DFT results

MACE-MPA-0 (machine-learned potential) predicts that rhombohedral ordered CaAl0.5Ga1.5B2O7 in R3 has an atomic volume of 14.0 Å^3/atom.